Simulation summary

SOGGA gives the point defect Au_Cu in La3Cu4Al4 (I-42m, no. 121) (1 in 12) a density of states within about 0.4 eV of the Fermi energy of 0.580 states/eV per atom.